DFT results

Crystal & Symmetry & System & Functional & Remark & Result \\
\hline
gaseous SnH2(C2H4) & - & name: (ethylene)dihydridotin & ωB97M-V without VV10//ωB97X-D3(BJ) & - & permanent dipole moment 2.18 D \\
Pt(111) with a terrace Cl coverage of 5.6 nm⁻² & - & etch step *PtCl + *Cl → PtCl2(g) (the Pt is an adatom, and takes Cl from the terrace), surface unit cell of 1.07 nm² & transition-state theory on r2SCAN+rVV10 & not checked against measurements; its electronic state is in doubt; the products lie above the transition state; the saddle may be that of another motion & log10 of the rate constant for crossing the barrier (in s⁻¹) at 25 °C 11.2; log10 of the rate constant for crossing the barrier (in s⁻¹) at 250 °C 11.9; log10 of the rate constant for crossing the barrier (in s⁻¹) at 600 °C 12.2 \\
hexagonal La2O3 & P-3m1 & Cr on La's site & r2SCAN with HSE06 band edges & less sure for a partly filled d or f shell; r2SCAN misplaces the host's 4f levels; a charge may not be stable; the host's gap may be too narrow; this method missed its lab check & transition level ε(-2/-3) measured from the VBM 4.75 eV; transition level ε(-2/-3) measured down from the CBM 0.53 eV \\
the gas-phase reaction AlH2(iPr-amd) → AlH2(CH3) + CH3CH(CH3)NCNCH(CH3)CH3 & - & iPr-amd: N,N'-diisopropylacetamidinate & transition-state theory on CCSD(T)//PBE0-D3(BJ) with Lindemann falloff & the same calculation in ωB97M-V missed its lab check on main-group rates; the saddle lies below the separated products; a bond opens before this saddle, over an unknown barrier & log10 of an upper bound on the rate constant in s⁻¹ at 300 °C, in 100 Pa of N2 -9.6 \\
wurtzite AlN & P63mc & vacancy of Al, in its lowest form at each charge & HSE06 & not checked against measurements & transition level ε(-2/-3) measured from the VBM 2.85 eV; pressure coefficient of the (-2/-3) transition level relative to the valence band maximum 9 meV/GPa; ∂(E_CBM − ε(-2/-3))/∂P 35 meV/GPa \\
OH- and NH-terminated β-Si3N4(0001) (6.0 OH/nm², 6.0 NH/nm²) & - & reaction OH* + Hacac → acac* + H2O (Hacac = acetylacetone (enol)), 1.50 nm² supercell, gas pressure 10 Pa & transition-state theory on ωB97M-V//r2SCAN+rVV10 & r2SCAN+rVV10 missed its lab check on sticking probabilities; the slab has a lower form & log10(r_net / s⁻¹) per site at 150 °C, competing reactions neglected -18.6; log10(r_net / s⁻¹) per site at 250 °C, competing reactions neglected -15.3; log10(r_net / s⁻¹) per site at 350 °C, competing reactions neglected -13.1; log10(r_net / s⁻¹) per site at 450 °C, competing reactions neglected -11.5 \\
reaction Bi(SiH3)3⁺(g) → Bi(SiH3)2(g) + SiH3⁺(g) & - & - & ωB97M-V//ωB97X-D3(BJ) & not checked against measurements & dissociation energy D_0 2.49 eV \\
RuAl & Pm-3m & S migration by the interstitial mechanism, under 1 bar each of H2S and H2, as if the solution stayed dilute and no compound formed & PBEsol + harmonic transition-state theory on rescaled r2SCAN geometries and vibrations & not checked against measurements & common logarithm of the permeability coefficient in atoms per metre per second at 100 °C -33.5; common logarithm of the permeability coefficient in atoms per metre per second at 400 °C -9.6; common logarithm of the permeability coefficient in atoms per metre per second at 800 °C 1.6 \\
the gas-phase silylation Zn(C2H5)2 + SiH4 → Zn(C2H5)(SiH3) + C2H6 & - & - & ωB97X-D3(BJ) & - & ΔS_rxn at 298 K and 1 bar 12.4 J/(mol K); ΔZPE of reaction 8.7 kJ/mol \\
atomic C on the stepped Ir(211) surface & - & lowest-energy site at a coverage of 1.4 C/nm² & rev-vdW-DF2 & - & lowest of the three C normal-mode frequencies in a rigid host 506 1/cm; C vib. freq. (fixed host, 2nd highest of 3 modes) 571 1/cm; highest of three vibrational eigenfrequencies with only the C atom free to move 589 1/cm \\
InN (indium(III) nitride) & P63mc, No. 186 & substitutional Si on the N site at the (10-10) IDB*, q = -1 & r²SCAN & - & Q_Bader(Si), site nearest the fault plane -0.70 e; d_min(Si–X) at the site nearest the fault plane, X = any neighboring atom 2.416 Å; Bader charge on Si in the bulk-like region far from the fault -0.59 e; nearest-neighbor distance of Si far from the fault 2.426 Å \\
bare Ru(0001) & - & ordered monolayer of the phosphonic acid C4H11O3P (R-PO(OH)2 → RPO3H* + ½ H2, R = butyl), 3.17 molecules per nm², 1 per cell & r2SCAN+rVV10 on rev-vdW-DF2 geometries & this kind of calculation missed its lab check; such changes were mostly too negative & work-function modification Δϕ due to the coating -2.13 eV \\
InGaZnO4 in a low-density amorphous state at 5.24 g/cm³ & - & Zn atom (neighbours O at 1.93, 2.03 and 2.05 Å; H at 1.69 Å; nearest metal Zn at 3.06 Å; 1.69 Å from the defect) at interstitial H (charge -1; as H on metal; nearest metals Zn at 1.7 Å, Zn at 1.8 Å, In at 3.1 Å, In at 3.4 Å and Zn at 3.7 Å) & r2SCAN ΔSCF & not checked against measurements; a learned potential made the glass; the structure isn't a minimum in HSE06; usually not the lowest form at this charge; includes a lasting rearrangement of the glass; without the cell's charged background, about 0.2 eV higher per unit of positive charge & zinc 2p core-level binding energy minus its mean value in the film without defects 0.39 eV \\
gaseous tris(N,N'-diisopropylformamidinato)yttrium (Y(iPr-fmd)3) & - & C atom (bonded to 3 H and C; one of 12 alike), isolated molecule & RPBE ΔSCF on r2SCAN+rVV10 geometries & its lab check passed, but lacked some of these elements & C 1s binding energy (referenced to the vacuum level, calibrated to one measured line) 289.83 eV; E_B(C 1s) − E_B(C 1s of C bonded to 4 H in gas-phase CH4) -1.01 eV \\
amorphous indium gallium zinc oxide with an atomic ratio of In:Ga:Zn = 1:1:2 & - & Ga atom (bonded to 5 O; 3.97 Å from the defect) at an O vacancy (charge +2; the missing O was bonded to 1 In, 1 Ga and 2 Zn; nearest metals Zn at 1.7 Å, In at 2.3 Å, Ga at 2.5 Å, Zn at 3.1 Å and Zn at 3.3 Å) & r²SCAN & not checked against measurements; a learned potential made the glass; includes a lasting rearrangement of the glass; without the cell's charged background, about 0.2 eV higher per unit of positive charge; with the core hole its sign may differ & initial-state ΔBE(Ga 1s) vs. the Ga mean in the defect-free film 0.23 eV; initial-state chemical shift of the Ga 1s XPS binding energy from the same atom's defect-free value 0.29 eV \\
P(NMe2)3 adsorbed on hydroxylated α-Al2O3(0001), with 15.3 bridging OH per nm² & - & 0.73 intact molecules per nm² & r2SCAN+rVV10 & - & shortest nonbonded P···H distance between adsorbate P and surface H 2.44 Å; largest C-H bond length change upon adsorption -0.013 Å; largest P-N bond length change upon adsorption -0.012 Å \\
BF3 adsorbed on bare NiAl(110) & - & coverage 1.08 per nm², intact & r2SCAN+rVV10 & - & net Bader charge of the adsorbate -0.91 e; ΔWF on adsorption 0.37 eV \\
a-Ta2O5 with a surface OH coverage of 4.7 per nm² & - & reaction [C5H7O2]* + Ru(tmm)(CO)3 → [C5H7O2]Ru(tmm)(CO)2* + CO (Ru(tmm)(CO)3 = tricarbonyl(trimethylenemethane)ruthenium) at a full inhibitor layer of acetylacetone (enol) (bound by Hacac + OH* → C5H7O2* + H2O; 3.1 per nm²), less one molecule per cell,, 1.27 nm² supercell, gas pressure 10 Pa & transition-state theory on HSE06-D3(BJ)//r2SCAN+rVV10 & not checked against measurements; one patch of a glass that a learned potential made; the slab has a lower form; with estimated vibrations & log10 of the forward rate constant from the adsorbed state (s⁻¹) at 250 °C -3.9 \\
clean TiN(100) surface & - & bis(ethylcyclopentadienyl)ruthenium adsorbed on a full inhibitor layer of butyltrihydroxysilane (bound by Si(nBu)(OH)3 → SiC4H11O3* + ½ H2; 5.6 per nm²), less one molecule per cell,, 1.78 nm² supercell, gas pressure 10 Pa & transition-state theory on rev-vdW-DF2//r2SCAN+rVV10 & not checked against measurements; with estimated vibrations & log10 θ_mol,eq (fractional, non-reactive) at 250 °C -9.5 \\
gas-phase dissociation ZnEt(CF3)⁻ → ZnEt⁻ + CF3 & - & - & ωB97M-V//ωB97X-D3(BJ) & not checked against measurements & dissociation energy D_0 2.66 eV \\
tetragonal (P42/nmc) ZrO2 with Al on 18.8% of the cation sites and compensating vacancies on 4.69% of the O sites & - & stress-free, one quasi-random Zr26Al6O61 cell & HSE06 & not checked against measurements; the tetragonal cell is distorted, and is tetragonal only on average & calculated energy gap (counting any defect levels) 5.24 eV \\
In(OH)2(H2O)–PH2 in aqueous solution & - & pre-attack state, target bond denoted by the dash & ωB97M-V/SMD//B3LYP-D4 & - & Wiberg bond index of the In–P bond to the leaving group 0.90; net atomic charge of the indium centre from intrinsic atomic orbitals 1.38 e; intrinsic atomic orbital (IAO) charge of the departing phosphorus -0.27 e; HOMO energy level (E_HOMO) -9.118 eV; lowest unoccupied MO energy (orbital may be spatially diffuse) 0.240 eV \\
(100) face of silicon, 2×1 reconstructed and covered with one hydrogen per dimer atom, after 5.1 hydrogen atoms per square nanometer are swapped for bromine & - & recoil ejection of Br from the surface, single recoil event of 4.909 eV, outermost Br knocked outward at 0° to the surface normal, 1 Br-Si bond to the substrate, 1.18 nm² supercell at 0 K & r2SCAN molecular dynamics & - & height gained by the bromine atom after 16.19 fs 0.54 Å; height gained by the bromine atom after 33.79 fs 1.04 Å; height gained by the bromine atom after 53.59 fs 1.51 Å; height gained by the bromine atom after 79.99 fs 2.00 Å; height gained by the bromine atom after 117.39 fs 2.52 Å \\
an adlayer of OH on Co/Si-terminated CoSi(100) & - & 1.17 nm² cell & rev-vdW-DF2 & the surface itself rearranges & work function of the adsorbate-covered surface at 6.8 per nm² 4.55 eV; average Bader charge per adsorbate at a coverage of 6.8 nm⁻² -0.78 e; work function of the adsorbate-covered surface at 8.5 per nm² 4.15 eV; average Bader charge per adsorbate at a coverage of 8.5 nm⁻² -0.78 e; work function of the adsorbate-covered surface at 13.7 per nm² 4.88 eV; average Bader charge per adsorbate at a coverage of 13.7 nm⁻² -0.71 e \\
pair of neutral Rh and Lu atoms in vacuum & - & lowest state found, impact parameter b = 0, vs. E_cm & scalar-relativistic CCSD(T) & not checked against measurements; less sure, as one determinant describes the pair poorly & turning-point distance for a collision energy of 1 eV 1.683 Å; turning-point distance for a collision energy of 3 eV 1.637 Å; turning-point distance for a collision energy of 10 eV 1.527 Å; turning-point distance for a collision energy of 30 eV 1.365 Å; turning-point distance for a collision energy of 100 eV 1.143 Å; turning-point distance for a collision energy of 300 eV 0.932 Å \\
TiN(111) bearing a full monolayer of O on the next N sites, one third of them capped with H, vs. amorphous SiO2 at 4.1 OH/nm² & - & initial uptake of tricarbonyl(1,3-cyclohexadiene)ruthenium with no inhibitor, under 10 Pa of precursor & transition-state theory on rev-vdW-DF2//r2SCAN+rVV10 (no better than guessing on published processes) & this method missed its lab check on sticking probabilities; first steps on ideal surfaces, not a film's selectivity; one patch of a glass that a learned potential made; the limits are for a further step that takes 1 s or no time; the slab has a lower form; this approach missed its lab check on selectivity; uptake on SiO2 may be too low & lower limit of log10(uptake rate on oxidized TiN / uptake rate on SiO2) at 150 °C -10.5; lower limit of log10(uptake rate on oxidized TiN / uptake rate on SiO2) at 250 °C -8.1; lower limit of log10(uptake rate on oxidized TiN / uptake rate on SiO2) at 350 °C -6.5; upper limit of the base-10 logarithm of the uptake rate on oxidised TiN relative to SiO2 at 150 °C -1.2; upper limit of the base-10 logarithm of the uptake rate on oxidised TiN relative to SiO2 at 250 °C 1.2; upper limit of the base-10 logarithm of the uptake rate on oxidised TiN relative to SiO2 at 350 °C 1.1 \\
V_O in a-In2O3 & - & number of atoms: 180, sample index: 2, Fermi level: CBM, reference: ½O2 & r²SCAN & a learned potential made the glass; not checked against measurements; corrected for the glass's own relaxation & formation energy of the most stable site plus percolation barrier for migration, charge +2 2.06 eV \\
cluster of 6 Pt atoms on a MoS2 monolayer & - & lowest-energy geometry found, no chemical reaction with the support & rev-vdW-DF2 & the same calculation in r2SCAN+rVV10 missed its lab check; the program warned about an electronic state & average binding energy per atom of the supported cluster, free-atom reference (positive = bound) 4.11 eV \\
the aqueous cleavage of the Ge-Si bond of Ge(SiH3)(OH)2-SiH3 (a cluster model of SiGe) by HF with HCl & - & 3 further explicit waters, etchant at 1 mol/L, its parts already together, associative path & LC-ωPBE-D3(BJ)/SMD//B3LYP-D4 & this method missed its lab check; the change with temperature is unreliable; ωB97M-V's barriers for Ge and SiGe are far above those from measured etch rates & log10 of the Eyring rate constant per bond (s⁻¹) at 80 °C and 1 M preassociated etchant -12.4 \\
dissociation of adsorbed CHNH into adsorbed HCN and H on Ni(111) & - & - & harmonic transition-state theory on RPBE//rev-vdW-DF2 & - & log10 k_f(200 °C) in s⁻¹ 2.1; log10 k_f(300 °C) in s⁻¹ 4.2; log10 k_f(400 °C) in s⁻¹ 5.6; log10 of the backward rate constant in site⁻¹ s⁻¹ at 300 °C and unit coverages 1.7 \\
substitutional Hf (Si site, 1.4 Å deep) in Si-terminated RhSi(011) (MnP prototype) & - & crystal axes b, a, c in order of increasing length & rev-vdW-DF2 & this method missed its lab check on pure metals; a whole plane shifted sideways, so it may depend on the slab's size & formation energy of substitutional Hf on the Si site (referenced to the elemental solids) 0.98 eV \\
HfC (hafnium monocarbide) & Fm-3m, No. 225 & Cu substitutional on C, chemical-potential range limited by precipitation of the pure elements or by vacancies forming spontaneously, without other compounds as competing phases & optB86b-vdW on r2SCAN geometries & not checked against measurements & defect formation energy of dissolved Cu, Hf-rich chemical potentials, bulk Cu reference 1.95 eV; defect formation energy of dissolved Cu, C-rich chemical potentials, bulk Cu reference 3.37 eV \\